Calculated properties

formula, space group, system, functional, remark, result, lab value
WMo, Cmme, +0.75% biaxial strain in the (001) plane, PBEsol, -, density of states within about 0.2 eV of the Fermi energy 0.549 states/eV per atom; average v_F 7.387 10⁵ m/s; strain-induced change in total energy 2.322 meV per atom; mean in-plane normal stress in the tension-positive convention 3.592 GPa, -
manganese(II) sulfide, No. 194, lattice fixed to that of MnSe, PBE, -, density of states within about 0.2 eV of the Fermi energy 0.610 states/eV per atom; average v_F 2.847 10⁵ m/s; spin polarization P close to the Fermi level 23.30 %; maximum site-projected spin moment 4.264 μ_B, "unstrained MnS (α, Fm-3m): ordered moment = 5 μB (for Mn, 4.2 K)"
ZrNb3Si4, No. 6, -, LAK, -, density of states within about 0.2 eV of the Fermi energy 0.484 states/eV per atom, -
TaPbSe2, No. 187, -1% [11-20] uniaxial strain, PBE, -, density of states within about 0.2 eV of the Fermi energy 0.398 states/eV per atom; average v_F 5.080 10⁵ m/s; longitudinal stress in uniaxial tension (+) or compression (−) -1.145 GPa, -
HfW2MoN4, No. 164, -, AM05, -, density of states within about 0.2 eV of the Fermi energy 0.351 states/eV per atom, -
ordered Si0.5Ge0.25Sn0.25, No. 156, -, revPBE, -, density of states within about 0.2 eV of the Fermi energy 0.204 states/eV per atom, -
Ti4O5, I4/m, at 3 GPa, PW91, -, density of states within about 0.2 eV of the Fermi energy 0.435 states/eV per atom, -
AlIn3Sb2Bi2, Fmm2, +2% uniaxial strain along [010], PBE, -, density of states within about 0.2 eV of the Fermi energy 0.320 states/eV per atom; strain-induced change in total energy 0.973 meV per atom; longitudinal stress in uniaxial tension (+) or compression (−) 0.514 GPa, -
iron disilicide, No. 123, +1.5% [100] uniaxial strain, PBE, -, density of states within about 0.2 eV of the Fermi energy 0.398 states/eV per atom; average v_F 2.243 10⁵ m/s; strain-induced change in total energy 2.464 meV per atom; longitudinal stress in uniaxial tension (+) or compression (−) 4.157 GPa, -
HfTa2C2Si, No. 164, under an applied pressure of 5 GPa, LAK, -, density of states within about 0.2 eV of the Fermi energy 0.529 states/eV per atom, -
In3SbBi2, P3m1, -, PBEsol, doubtful, density of states within about 0.2 eV of the Fermi energy 0.055 states/eV per atom, -
NiFe, Cm, +2% biaxial strain in the (001) plane, PBE, -, density of states within about 0.2 eV of the Fermi energy 0.780 states/eV per atom; spin polarization P close to the Fermi level -57.14 %; maximum site-projected spin moment 2.726 μ_B; strain-induced change in total energy 6.086 meV per atom; mean in-plane normal stress in the tension-positive convention 4.292 GPa, "unstrained Fe0.5Ni0.5 (alloy, Fm-3m): ordered moment = 2.54 μB (single crystal, for Fe, 300 K, disordered, neutron scattering)"
NbNi4Sn, F-43m, -, r2SCAN, -, density of states within about 0.2 eV of the Fermi energy 0.536 states/eV per atom; spin polarization P close to the Fermi level -30.36 %; maximum site-projected spin moment 0.293 μ_B, -
ordered In0.5Al0.5Bi, No. 160, -, r2SCAN, doubtful, density of states within about 0.2 eV of the Fermi energy 0.021 states/eV per atom, -
Mn2FeNi3, No. 47, sheared by +4.5% between the [010] and [100] axes, RPBE, -, density of states within about 0.2 eV of the Fermi energy 0.757 states/eV per atom; spin polarization P close to the Fermi level -37.19 %; maximum site-projected spin moment 3.300 μ_B, -
MgCuOS, Pmmm, -, PBE, doubtful, density of states within about 0.2 eV of the Fermi energy 0.305 states/eV per atom, -
PbCaFeNbO6, No. 216, -, revPBE, -, density of states within about 0.2 eV of the Fermi energy 0.561 states/eV per atom; spin polarization P close to the Fermi level -39.35 %; maximum site-projected spin moment 1.924 μ_B, -
CoNi3Ge2Si2, No. 6, (001) in-plane biaxial strain of -0.75%, PBE, -, density of states within about 0.2 eV of the Fermi energy 0.306 states/eV per atom; strain-induced change in total energy 1.270 meV per atom; mean in-plane normal stress in the tension-positive convention -2.051 GPa, -
PbSi3C2Ge2, No. 160, -, PBEsol, doubtful, density of states within about 0.2 eV of the Fermi energy 0.222 states/eV per atom, -
K2ZrMoS6, No. 123, under an applied pressure of 6 GPa, PBE, -, density of states within about 0.2 eV of the Fermi energy 0.435 states/eV per atom, -
AgAuSn8, No. 21, -, r2SCAN, -, density of states within about 0.2 eV of the Fermi energy 0.424 states/eV per atom, -
tetragonal cesium superoxide, -, under an applied pressure of 4 GPa, r2SCAN, -, density of states within about 0.2 eV of the Fermi energy 2.111 states/eV per atom; average v_F 1.093 10⁵ m/s, -
Zr2N, No. 136, +1.2% [001] uniaxial strain, optB88-vdW, -, density of states within about 0.2 eV of the Fermi energy 0.535 states/eV per atom, -
bcc Fe, Im-3m, +4.5% biaxial strain in the (111) plane, PBEsol, -, density of states within about 0.2 eV of the Fermi energy 0.906 states/eV per atom; average v_F 4.035 10⁵ m/s; maximum site-projected spin moment 2.238 μ_B; mean in-plane normal stress in the tension-positive convention 15.73 GPa, "unstrained Fe (α, Im-3m): ordered moment = 2.175 μB (for Fe, 300 K, spin moment)"